Simulation summary

hexagonal ScNi6Si6 (P6/mmm, No. 191) was studied in DFT-r2SCAN, where its heat of formation equals -0.55 eV atom⁻¹.
Within r2SCAN+D3(BJ)-ATM, cubic molybdenum dioxide (Fm-3m, No. 225) is found to have a heat of formation of -2.01 eV atom⁻¹. Experiment gives MoO2 (P21/c) a formation enthalpy of -588.9 kJ/mol (298 K).